monoclinic HgSn3SbAs (P2_1/m)
functional: r2SCAN+rVV10
particle elongation (Gibbs–Wulff construction): 1.02
flatness of the Wulff polyhedron: 1.2
fraction of the Wulff shape covered by the predominant {hkl} family: 24 %
Wulff-shape surface energy Σγ_hkl A_hkl/ΣA_hkl: 0.50 J m-2
formation energy at a particle size of 5 nm: 0.136 eV atom⁻¹
sphericity (Wulff construction): 0.93

ZrTiN2 (P4/mmm)
functional: r²SCAN
particle elongation (Gibbs–Wulff construction): 1.08
flatness of the Wulff polyhedron: 1
Wulff-shape surface energy Σγ_hkl A_hkl/ΣA_hkl: 1.49 J m-2
formation energy at a particle size of 5 nm: -1.709 eV atom⁻¹
sphericity (Wulff construction): 0.81

orthorhombic bismuth pyrotitanate (Bi2Ti2O7) (P2_12_12_1)
functional: r²SCAN
particle elongation (Gibbs–Wulff construction): 1.02
formation energy at a particle size of 5 nm: -2.333 eV atom⁻¹

orthorhombic Ca7AgCu6O12Cl4 (Amm2)
functional: r2SCAN+rVV10
particle elongation (Gibbs–Wulff construction): 1.07
flatness of the Wulff polyhedron: 4.54
fraction of the Wulff shape covered by the predominant {hkl} family: 70 %
Wulff-shape surface energy Σγ_hkl A_hkl/ΣA_hkl: 0.52 J m-2
formation energy at a particle size of 5 nm: -1.915 eV atom⁻¹
sphericity (Wulff construction): 0.64

orthorhombic PbSn7Te8 (Pmmm)
functional: r2SCAN+rVV10
particle elongation (Gibbs–Wulff construction): 1.09
flatness of the Wulff polyhedron: 1.03
Wulff-shape surface energy Σγ_hkl A_hkl/ΣA_hkl: 0.34 J m-2
formation energy at a particle size of 5 nm: -0.214 eV atom⁻¹
sphericity (Wulff construction): 0.89

monoclinic Sc5SiTe5 (C2/m)
functional: r2SCAN+rVV10
particle elongation (Gibbs–Wulff construction): 1.13
flatness of the Wulff polyhedron: 1.09
fraction of the Wulff shape covered by the predominant {hkl} family: 36 %
Wulff-shape surface energy Σγ_hkl A_hkl/ΣA_hkl: 0.62 J m-2
formation energy at a particle size of 5 nm: -1.168 eV atom⁻¹
sphericity (Wulff construction): 0.83

tetragonal Ti8N5 (P-4m2)
functional: r²SCAN
particle elongation (Gibbs–Wulff construction): 1.01
flatness of the Wulff polyhedron: 1
fraction of the Wulff shape covered by the predominant {hkl} family: 65 %
Wulff-shape surface energy Σγ_hkl A_hkl/ΣA_hkl: 1.83 J m-2
formation energy at a particle size of 5 nm: -1.388 eV atom⁻¹

SnGe3O8 (Immm)
functional: r²SCAN
particle elongation (Gibbs–Wulff construction): 1.39
flatness of the Wulff polyhedron: 1.04
fraction of the Wulff shape covered by the predominant {hkl} family: 24 %
Wulff-shape surface energy Σγ_hkl A_hkl/ΣA_hkl: 1.29 J m-2
formation energy at a particle size of 5 nm: -1.686 eV atom⁻¹
sphericity (Wulff construction): 0.94

monoclinic holmium pentaphosphide (HoP5) (P2_1/m)
functional: r²SCAN
particle elongation (Gibbs–Wulff construction): 1.07
flatness of the Wulff polyhedron: 1.26
Wulff-shape surface energy Σγ_hkl A_hkl/ΣA_hkl: 0.87 J m-2
formation energy at a particle size of 5 nm: -0.503 eV atom⁻¹

monoclinic In5Se (C2/m)
functional: r2SCAN+rVV10
particle elongation (Gibbs–Wulff construction): 1.06
flatness of the Wulff polyhedron: 1.13
fraction of the Wulff shape covered by the predominant {hkl} family: 45 %
Wulff-shape surface energy Σγ_hkl A_hkl/ΣA_hkl: 0.47 J m-2
formation energy at a particle size of 5 nm: -0.055 eV atom⁻¹
sphericity (Wulff construction): 0.91

monoclinic Zr8CN2 (C2/m)
functional: r²SCAN
particle elongation (Gibbs–Wulff construction): 1.04
flatness of the Wulff polyhedron: 1.05
fraction of the Wulff shape covered by the predominant {hkl} family: 21 %
Wulff-shape surface energy Σγ_hkl A_hkl/ΣA_hkl: 1.82 J m-2
formation energy at a particle size of 5 nm: -0.621 eV atom⁻¹
sphericity (Wulff construction): 0.93

orthorhombic La3ZnO6 (Cmc2_1)
functional: r²SCAN
remark: with most of the surface rearranged
particle elongation (Gibbs–Wulff construction): 1.05
flatness of the Wulff polyhedron: 1.12
fraction of the Wulff shape covered by the predominant {hkl} family: 90 %
Wulff-shape surface energy Σγ_hkl A_hkl/ΣA_hkl: 0.63 J m-2
formation energy at a particle size of 5 nm: -2.936 eV atom⁻¹
sphericity (Wulff construction): 0.87

orthorhombic EuInCl3 (Cmcm)
functional: r2SCAN+rVV10
particle elongation (Gibbs–Wulff construction): 1.3
flatness of the Wulff polyhedron: 1.54
fraction of the Wulff shape covered by the predominant {hkl} family: 25 %
Wulff-shape surface energy Σγ_hkl A_hkl/ΣA_hkl: 0.28 J m-2
formation energy at a particle size of 5 nm: -1.975 eV atom⁻¹
sphericity (Wulff construction): 0.89

ThSb3N (P21/m)
functional: r2SCAN+rVV10
particle elongation (Gibbs–Wulff construction): 1.37
flatness of the Wulff polyhedron: 1.2
fraction of the Wulff shape covered by the predominant {hkl} family: 29 %
Wulff-shape surface energy Σγ_hkl A_hkl/ΣA_hkl: 0.62 J m-2
formation energy at a particle size of 5 nm: -0.691 eV atom⁻¹
sphericity (Wulff construction): 0.86

monoclinic Fe2Pd5 (C2/c)
functional: r²SCAN
particle elongation (Gibbs–Wulff construction): 1.01
flatness of the Wulff polyhedron: 1.04
fraction of the Wulff shape covered by the predominant {hkl} family: 18 %
Wulff-shape surface energy Σγ_hkl A_hkl/ΣA_hkl: 1.66 J m-2
formation energy at a particle size of 5 nm: 0.060 eV atom⁻¹
sphericity (Wulff construction): 0.95

rhombohedral Bi6WO12 (R-3)
functional: r2SCAN+rVV10
particle elongation (Gibbs–Wulff construction): 1.42
flatness of the Wulff polyhedron: 1
fraction of the Wulff shape covered by the predominant {hkl} family: 33 %
Wulff-shape surface energy Σγ_hkl A_hkl/ΣA_hkl: 0.53 J m-2
formation energy at a particle size of 5 nm: -1.528 eV atom⁻¹
sphericity (Wulff construction): 0.92

Sc5As4Se (Immm)
functional: r²SCAN
particle elongation (Gibbs–Wulff construction): 1
flatness of the Wulff polyhedron: 1.01
Wulff-shape surface energy Σγ_hkl A_hkl/ΣA_hkl: 0.70 J m-2
formation energy at a particle size of 5 nm: -1.549 eV atom⁻¹
sphericity (Wulff construction): 0.81

Rb3MnRh2Sn4O14 (P-1)
functional: r²SCAN
particle elongation (Gibbs–Wulff construction): 1.05
flatness of the Wulff polyhedron: 2.29
fraction of the Wulff shape covered by the predominant {hkl} family: 51 %
Wulff-shape surface energy Σγ_hkl A_hkl/ΣA_hkl: 0.65 J m-2
formation energy at a particle size of 5 nm: -1.595 eV atom⁻¹
sphericity (Wulff construction): 0.79

NaCl-type barium oxide
functional: r2SCAN+rVV10
particle elongation (Gibbs–Wulff construction): 1
flatness of the Wulff polyhedron: 1
fraction of the Wulff shape covered by the predominant {hkl} family: 100 %
Wulff-shape surface energy Σγ_hkl A_hkl/ΣA_hkl: 0.53 J m-2
formation energy at a particle size of 5 nm: -2.728 eV atom⁻¹
sphericity (Wulff construction): 0.81

tetragonal PbSnTe2 (P4/mmm)
functional: r2SCAN+rVV10
particle elongation (Gibbs–Wulff construction): 1
flatness of the Wulff polyhedron: 1
fraction of the Wulff shape covered by the predominant {hkl} family: 27 %
Wulff-shape surface energy Σγ_hkl A_hkl/ΣA_hkl: 0.37 J m-2
formation energy at a particle size of 5 nm: -0.282 eV atom⁻¹
sphericity (Wulff construction): 0.94

fcc Ir (Fm-3m)
functional: r²SCAN
particle elongation (Gibbs–Wulff construction): 1
flatness of the Wulff polyhedron: 1
Wulff-shape surface energy Σγ_hkl A_hkl/ΣA_hkl: 2.68 J m-2
formation energy at a particle size of 5 nm: 0.310 eV atom⁻¹
sphericity (Wulff construction): 0.92

NaPt4Si3 (P4/mmm)
functional: r²SCAN
particle elongation (Gibbs–Wulff construction): 1
flatness of the Wulff polyhedron: 1.08
fraction of the Wulff shape covered by the predominant {hkl} family: 52 %
Wulff-shape surface energy Σγ_hkl A_hkl/ΣA_hkl: 1.17 J m-2
formation energy at a particle size of 5 nm: -0.574 eV atom⁻¹
sphericity (Wulff construction): 0.93

hexagonal V12Al3C8 (P6_3/mcm)
functional: r²SCAN
particle elongation (Gibbs–Wulff construction): 1.1
flatness of the Wulff polyhedron: 1
fraction of the Wulff shape covered by the predominant {hkl} family: 42 %
Wulff-shape surface energy Σγ_hkl A_hkl/ΣA_hkl: 2.58 J m-2
formation energy at a particle size of 5 nm: -0.412 eV atom⁻¹
sphericity (Wulff construction): 0.93

tetragonal La4Y26HgN30 (I4/mmm)
functional: r²SCAN
particle elongation (Gibbs–Wulff construction): 1
flatness of the Wulff polyhedron: 3.57
fraction of the Wulff shape covered by the predominant {hkl} family: 64 %
Wulff-shape surface energy Σγ_hkl A_hkl/ΣA_hkl: 0.51 J m-2
formation energy at a particle size of 5 nm: -1.757 eV atom⁻¹
sphericity (Wulff construction): 0.66